r2SCAN+rVV10 predicts that a surface Ti atom (bonded to 5 N; 0.2 Å below the surface's top heavy atom; one of 13 alike) of bare (100) face of TiN has a shortest Ti-N bond distance of 2.00 angstrom and a longest Ti–N bond of 2.12 angstrom.